{"formula": "Ca2AuCu3Ge4", "sg": "P-4m2", "case": "neutral Ca vacancy, 30-atom cell, from the pure elements", "xc": "GGA-PBEsol", "defect formation enthalpy ΔHf [eV]": 3.58}
{"formula": "Co2Al3", "sg": "I4/mmm", "case": "(001) surface, 14.1 Å film", "xc": "GGA-PBEsol", "E_surf [J m⁻²]": 1.51}
{"formula": "HfTi4S10", "sg": "P-3m1", "case": "neutral Ti vacancy (site 1 of 2), 45-atom cell, from the pure elements", "xc": "rev-vdW-DF2", "remark": "doubtful: it includes the strain energy of another functional's geometry", "defect formation enthalpy ΔHf [eV]": 6.08}
{"formula": "MgScGa", "sg": "Pnma", "xc": "PET-OMAD-S (machine-learned potential)", "softest optical mode frequency at q = 0 (negative if unstable) [cm-1]": 72.50}
{"formula": "CdMn2Br6", "case": "2D sheet", "xc": "GGA-PBEsol", "E_vac − E_CBM [eV]": 4.32}
{"formula": "Pt3In", "sg": "P63/mmc", "xc": "GGA-PBEsol", "mean density of states in a window of roughly ±0.2 eV centred on EF [states/eV per atom]": 0.829}
{"formula": "Mg2Sc3GaO8", "sg": "Cm", "xc": "DD-r²SCANH", "calculated maximum gap around the Fermi energy [eV]": 6.425, "calculated energy gap between occupied and unoccupied states [eV]": 6.425}
{"formula": "Zn3Ga2Ge3N8", "sg": "Cmm2", "case": "indium substituting for germanium (site 2 of 2), 1 in every 6 substituted", "xc": "HSE", "substitution energy [eV]": 1.97}
{"formula": "Ti4GeC2Bi", "sg": "P-6m2", "case": "(11-20) surface, 6.3 Å film", "xc": "HSE", "remark": "doubtful: it includes the strain energy of another functional's geometry", "E_surf [J m⁻²]": 1.85}
{"formula": "bcc elemental tantalum", "measured": "longitudinal speed of sound 4.1 km/s (polycrystal, 293 K), transverse speed of sound 2036 m/s (293 K), Debye temperature 230 K (bcc, calorimetric)", "xc": "SevenNet-0 (machine-learned potential)", "longitudinal acoustic velocity (polycrystalline average) [km/s]": 3.598, "isotropic aggregate VS [km/s]": 0.811, "Debye temperature ΘD from the average sound velocity [K]": 104.7}
{"formula": "MgIn3Sn2", "case": "film, in (010) orientation,, slab thickness of about 14 Å, indexed in the ordered cell, Sn atoms nearest the surface replaced with Ga", "xc": "GGA-PBEsol", "remark": "doubtful", "mean density of states in a window of roughly ±0.2 eV centred on EF [states/eV per atom]": 0.494}
{"formula": "(11-20)-oriented BaZn2Sb2 surface", "sg": "P-3m1", "case": "9.1 Å thick", "xc": "optB88-vdW", "remark": "doubtful: it includes the strain energy of another functional's geometry", "E_surf [J m⁻²]": 0.55}
{"formula": "gamma-Ge3N4", "sg": "Fd-3m", "case": "Cl substituting for N, 6.25% Cl", "xc": "r²SCAN", "cell parameter a [Å]": 8.387, "⟨d⟩ from the doped site to its 4 NNs [Å]": 2.490, "relative change in volume per atom [%]": 6.036}
{"formula": "cadmium metastannate (CdSnO3)", "sg": "R3c", "case": "(11-20) facet, 5.5 Å thick", "xc": "HSE", "E_surf [J m⁻²]": 1.03}
{"formula": "Cs2NaErCl6", "sg": "Fm-3m", "xc": "r²SCAN", "remark": "doubtful: the cells may be in different spin or electronic states, so their differences needn't come from the stated change", "mean density of states in a window of roughly ±0.4 eV centred on EF [states/eV per atom]": 0.422}
{"formula": "HfTiSi4", "sg": "Pmma", "case": "(110) surface, 7.6 Å film", "xc": "HSE", "calculated E_gap [eV]": 0.00}